Computed values

Q: What does HSE06 on r2SCAN geometries give for an In atom (bonded to 5 O; 3.76 Å from the defect) at interstitial H (charge -1; as H on metal; nearest metals Ga at 1.5 Å, Ga at 2.5 Å, Zn at 2.8 Å, Ga at 3.3 Å and Ga at 3.4 Å) in amorphous InGaZnO4 of low density (5.53 g/cm³) (remark: such values missed their lab check, which had only other elements; a learned potential made the glass; usually not the lowest form at this charge; includes a lasting rearrangement of the glass)?
A: The indium-115 quadrupolar coupling C_Q is 175 MHz.